When Ba$_{4}$Pd$_{2}$Au intermetallic in R$\bar{3}$m is calculated with PET-OMAD-S (machine-learned potential), the bulk modulus is 30 GPa.